First-principles data

Al<sub>4</sub>CuPdCa<sub>2</sub> in Amm2, no. 38
functional: PBEsol
energy of formation: -0.51 eV per atom

Zn<sub>3</sub>Cd<sub>2</sub>MgO<sub>6</sub> in P31m, no. 157
functional: AM05
remark: doubtful: it includes the strain energy of another functional's geometry
energy of formation: -1.57 eV per atom

ZrCuSi in Pnma
functional: MACE-MPA-0 (machine-learned potential)
energy of formation: -0.67 eV per atom

KNaCu2Te2 in P-3m1
functional: MACE-MPA-0 (machine-learned potential)
energy of formation: -0.56 eV per atom